First-principles data

GeS2 in I-42d, +1% biaxial strain in the (100) plane by GLLB-SC (remark: doubtful) => average electron effective mass 1.01 m_e
cubic NbCrBa2O6 in Fm-3m, No. 225, ε_[111] = +1.6%, uniaxial by r²SCAN+rVV10 (remark: not the ground state) => average electron effective mass 0.62 m_e